| Compound | Space group | System | Theory | Remark | Result |
|---|---|---|---|---|---|
| W2C | P-31m, no. 162 | vacancy-assisted Ge migration, on W's site, paired with a vacancy of W, rich limits set by the pure elements or spontaneous vacancies, ignoring other compounds | PBEsol on r2SCAN geometries | the same calculation in r2SCAN missed its lab check; diffusion in real samples may be far faster | activation energy of diffusion with equilibrium vacancies, W-rich 3.74 eV; activation energy of diffusion with equilibrium vacancies, C-rich 3.64 eV |
| ZrC | Fm-3m, no. 225 | vacancy-assisted Rh migration, on C's site, paired with a vacancy of C, rich limits set by the pure elements or spontaneous vacancies, ignoring other compounds | optB86b-vdW on r2SCAN geometries | the same calculation in r2SCAN missed its lab check; diffusion in real samples may be far faster | activation energy of diffusion with equilibrium vacancies, Zr-rich 2.39 eV; activation energy of diffusion with equilibrium vacancies, C-rich 3.58 eV |
| NbSi2 | P6_222, no. 180 | vacancy-assisted W migration, on Nb's site, paired with a vacancy of Nb, rich limits set by the pure elements or spontaneous vacancies, ignoring other compounds | optB86b-vdW on r2SCAN geometries | the same calculation in r2SCAN missed its lab check; diffusion in real samples may be far faster | activation energy of diffusion with equilibrium vacancies, Nb-rich 8.64 eV; activation energy of diffusion with equilibrium vacancies, Si-rich 7.04 eV |
| TaN | P-62m, no. 189 | vacancy-assisted Al migration, on Ta's site, paired with a vacancy of Ta, rich limits set by the pure elements or spontaneous vacancies, ignoring other compounds | RPBE on r2SCAN geometries | the same calculation in r2SCAN missed its lab check; may not be converged with the cell's size; diffusion in real samples may be far faster | activation energy of diffusion with equilibrium vacancies, Ta-rich 5.94 eV; activation energy of diffusion with equilibrium vacancies, N-rich 3.97 eV |